compound; symmetry; functional; result
CaNi₃Zn₂; P6/mmm, no. 191; r²SCAN; "average net Bader charge per Ca atom 1.37 e; average net Bader charge per Ni atom -0.42 e; average net Bader charge per Zn atom -0.05 e"
Ni₁₂P₇U₂; P6̄, no. 174; r²SCAN; "average net Bader charge per U atom 1.59 e; average net Bader charge per Ni atom 0.11 e; average net Bader charge per P atom -0.65 e"
EuLiO₈S₂; P4̄n2, no. 118; r²SCAN; "average net Bader charge per Li atom 0.89 e; average net Bader charge per Eu atom 2.19 e; average net Bader charge per S atom 4.06 e; average net Bader charge per O atom -1.40 e"
AuGe₂La; Cmcm, no. 63; r²SCAN; "average net Bader charge per La atom 1.58 e; average net Bader charge per Au atom -1.01 e; average net Bader charge per Ge atom -0.29 e"